DFT results

Compound & Symmetry & Theory & Result \\
\hline
orthorhombic Fe$_6$Ba$_2$O$_{11}$ & Pnnm & r2SCAN+U & hole mass (along a) 19 m_e \\
tetragonal Co$_2$Na$_4$Rb$_2$O$_5$ & P4$_2$/mnm & r2SCAN+U & net moment 0.00 μB/atom \\
SrNiRuP2 & I-4m2 & r²SCAN & colour CIELAB (L*) 71; colour CIELAB (a*) 2; colour CIELAB (b*) 7; colour CIELAB (C*) 7 \\
tetragonal PdW$_4$V$_5$ & P4/mmm & r²SCAN & site moments (Pd) 0.12 μB \\